Calculated properties

At the HSE06-D3(BJ)//r2SCAN+rVV10 level, a neutral Pb atom on Si's site in clean Si(001)-(2×1) with its surface layer replaced by As (surface supercell of 2.36 nm²) (remark: r2SCAN+rVV10 missed its lab check; includes a rearrangement of the surface) shows a segregation energy from the ninth atomic layer to the third atomic layer (under a dimer row) (negative if favourable) of 0.40 eV.
At the RPBE//r2SCAN+rVV10 level, a neutral N atom on Si's site in clean Si(001)-(2×1) with its surface layer replaced by P (surface supercell of 2.36 nm²) (remark: r2SCAN+rVV10 missed its lab check; includes a rearrangement of the surface) shows a segregation energy from the ninth atomic layer to the third atomic layer (under a dimer row) (negative if favourable) of -0.86 eV, a segregation energy from the ninth atomic layer to the fourth atomic layer (between the dimer rows) (negative if favourable) of 0.26 eV, a segregation energy from the ninth atomic layer to the fourth atomic layer (under a dimer row) (negative if favourable) of -0.46 eV and a segregation energy from the ninth atomic layer to the sixth atomic layer (negative if favourable) of 0.04 eV.